Computed values

r²SCAN predicts that nitrogen vacancy near the Si3N4/GaN(1-100) interface (site in the amorphous Si3N4 film, 1.3 Å off interface 2, CN = 3 (Si)) (remark: one site in one model; shallow levels aren't counted; the defect moves or rebonds away from this site) has a thermodynamically stable charge state for E_F at the GaN valence band maximum of 3 e and a lowest-energy charge state with the Fermi level at the GaN CBM of 1 e.